| Crystal | Method | Work of separation per unit area [J m⁻²] | d_min (film–substrate) [angstrom] | Potential step due to the interface dipole [eV] |
|---|---|---|---|---|
| cubic NaF(100)/rhombohedral BaSiF6(10-10) stack | r2SCAN+rVV10 | 0.327 | 2.20 | -1.15 |